## hydroxylated monoclinic HfO2(-111) with terminal and bridging OH densities of 2.3 and 2.3 nm⁻² respectively, band of the bend of OH bonded to two Hf (the lower in wavenumber of 2 such; one mode per cell) at the reacting site before the step O-H* + InMe3 → O-InMe2* + CH4, 1.3 nm² cell
rev-vdW-DF2 results
remark: such values missed their lab check in r2SCAN+rVV10
harmonic wavenumber: 947 cm^-1